Computed values

## Sr₂CaCu₃O₆ in C2/m
DFT-r2SCAN results
B0: 127 GPa

## ordered MgNi₅As₀.₅P₁.₅ in C2
PET-OMat-S (machine-learned potential) results
B0: 145 GPa

## RhAsTe in Pca2₁
DFT-PBEsol results
B0: 135 GPa

## Mn₂SnF₆ in P3̄1m
DFT-PBEsol results
B0: 67 GPa

## Sr₃MgPd₃ in Cmcm
DFT-r2SCAN results
B0: 46 GPa

## ordered La₂Ni₂GeAs₀.₅P₀.₅ in Imm2
SevenNet-0 (machine-learned potential) results
B0: 95 GPa

## HgGaTeI in P3m1
HSE06+D3(BJ) results
B0: 27 GPa

## CaMgBi in I4/mmm
DFT-PBEsol results
B0: 41 GPa

## Nb₃Mo₃AgAl in R3
DFT-HSE06 results
B0: 203 GPa

## In₂SbTe in P4/mmm
DFT-PBEsol results
B0: 53 GPa

## CaMg₂Cu₂ in I4/mmm
PET-MAD-S 1.6 (machine-learned potential) results
B0: 49 GPa

## ordered Mg₀.₂Cd₀.₂Zn₀.₆Te in Imm2
DFT-PBEsol results
B0: 45 GPa